We ran DD-r2SCAN on substitutional Mg on the Si site complexed with substitutional B on the Si site in 4H-silicon carbide (P6<sub>3</sub>mc) (energetically preferred configuration in each charge state) (remark: the spin is unsure; not checked against measurements) and found that its lowest principal value of the elastic dipole (positive if it expands the crystal) (charge -1, Fermi level at the valence band top) is -2.6 eV, its middle principal value of the elastic dipole (positive if it expands the crystal) (charge -1, Fermi level at the valence band top) is 0.7 eV and its highest principal value of the elastic dipole (positive if it expands the crystal) (charge -1, Fermi level at the valence band top) is 6.7 eV.
We ran DD-r2SCAN on Lu on Hf's site next to Y on Hf's site in monoclinic HfO2 (P21/c) (in its lowest form at each charge) (remark: not checked against measurements) and found that its lowest principal value of the elastic dipole (positive if it expands the crystal) (charge 0) is 8.1 eV, its middle principal value of the elastic dipole (positive if it expands the crystal) (charge 0) is 18.5 eV and its highest principal value of the elastic dipole (positive if it expands the crystal) (charge 0) is 24.7 eV.
When a P vacancy defect complexed with substitutional Zn on the Ga site in 3C-gallium(III) phosphide (energetically preferred configuration in each charge state) is calculated with DD-r2SCAN (remark: not checked against measurements), the lowest principal value of the elastic dipole (positive if it expands the crystal) (charge -1, Fermi level at the valence band top) is -14.5 eV, the middle principal value of the elastic dipole (positive if it expands the crystal) (charge -1, Fermi level at the valence band top) is -5.0 eV and the highest principal value of the elastic dipole (positive if it expands the crystal) (charge -1, Fermi level at the valence band top) is -1.6 eV.
When substitutional Sc on the Al site in α-aluminium oxide (energetically preferred configuration in each charge state) is calculated with HSEsol (remark: the supercell may bias an open shell's anisotropy; not checked against measurements), the lowest principal value of the elastic dipole (positive if it expands the crystal) (charge +1, Fermi level at the valence band top) is 13.0 eV, the middle principal value of the elastic dipole (positive if it expands the crystal) (charge +1, Fermi level at the valence band top) is 14.2 eV and the highest principal value of the elastic dipole (positive if it expands the crystal) (charge +1, Fermi level at the valence band top) is 17.8 eV.
We ran HSEsol on substitutional Al on the Si site complexed with substitutional Al on the Si site in α-quartz silicon dioxide (P3<sub>2</sub>21) (energetically preferred configuration in each charge state) (remark: the supercell may bias an open shell's anisotropy; not checked against measurements) and found that its lowest principal value of the elastic dipole (positive if it expands the crystal) (charge -1, Fermi level at the valence band top) is 0.3 eV, its middle principal value of the elastic dipole (positive if it expands the crystal) (charge -1, Fermi level at the valence band top) is 4.1 eV and its highest principal value of the elastic dipole (positive if it expands the crystal) (charge -1, Fermi level at the valence band top) is 6.8 eV.
When substitutional Nb on the Zr site complexed with substitutional Ge on the Zr site in monoclinic zirconium oxide (energetically preferred configuration in each charge state) is calculated with DD-r2SCAN (remark: not checked against measurements), the lowest principal value of the elastic dipole (positive if it expands the crystal) (charge +1, Fermi level at the valence band top) is -22.4 eV, the middle principal value of the elastic dipole (positive if it expands the crystal) (charge +1, Fermi level at the valence band top) is -13.4 eV and the highest principal value of the elastic dipole (positive if it expands the crystal) (charge +1, Fermi level at the valence band top) is -2.5 eV.
We ran HSE on substitutional Sr on the Hf site complexed with substitutional N on the O site in ordered Hf<sub>0.5</sub>Zr<sub>0.5</sub>O<sub>2</sub> (Pc) (ordered alloy, ground-state structure in each charge state) (remark: not checked against measurements) and found that its lowest principal value of the elastic dipole (positive if it expands the crystal) (charge +1, Fermi level at the valence band top) is 14.0 eV, its middle principal value of the elastic dipole (positive if it expands the crystal) (charge +1, Fermi level at the valence band top) is 17.9 eV and its highest principal value of the elastic dipole (positive if it expands the crystal) (charge +1, Fermi level at the valence band top) is 27.0 eV.
When F on O's site next to a vacancy of O in rhombohedral LaAlO3 (R-3c) (in the lowest form on its migration path) is calculated with r²SCAN (remark: rough, as the host's stress is far from linear; a rival form or path lies close; the pair may not be bound; not checked against measurements), the lowest principal value of the elastic dipole (positive if it expands the crystal) (charge +1, Fermi level at the valence band top) is -2.9 eV, the middle principal value of the elastic dipole (positive if it expands the crystal) (charge +1, Fermi level at the valence band top) is 0.5 eV and the highest principal value of the elastic dipole (positive if it expands the crystal) (charge +1, Fermi level at the valence band top) is 1.3 eV.
When a Ga vacancy defect complexed with substitutional S on the N site in wurtzite gallium(III) nitride (energetically preferred configuration in each charge state) is calculated with HSE (remark: not checked against measurements), the lowest principal value of the elastic dipole (positive if it expands the crystal) (charge -1, Fermi level at the valence band top) is 7.1 eV, the middle principal value of the elastic dipole (positive if it expands the crystal) (charge -1, Fermi level at the valence band top) is 11.1 eV and the highest principal value of the elastic dipole (positive if it expands the crystal) (charge -1, Fermi level at the valence band top) is 15.9 eV.